Crystal; Space group; Theory; Remark; Ratio of bulk modulus to shear modulus; Longitudinal speed of sound [km s⁻¹]; Transverse elastic wave velocity v_t [km s⁻¹]; Mean sound velocity v_m [km s⁻¹]; T_Debye [K]; Minimal lattice thermal conductivity (k_min) [W/(m·K)]
La4IrAsS2; P2/m; r2SCAN+rVV10; metallic, and in good metals electrons carry most of the heat; 2.11; 4.19; 2.26; 2.52; 250; 0.54
WMo3Te2Se2S4; P3m1; r2SCAN+rVV10; metallic, and in good metals electrons carry most of the heat; 1.50; 3.82; 2.27; 2.51; 274; 0.62
BaSrCa2Sb2O; I4mm; r2SCAN+rVV10; -; 1.49; 4.35; 2.59; 2.87; 278; 0.56
Y4SnC2Bi; P-6m2; DFT (r2SCAN); metallic, and in good metals electrons carry most of the heat; 1.71; 4.81; 2.76; 3.06; 322; 0.72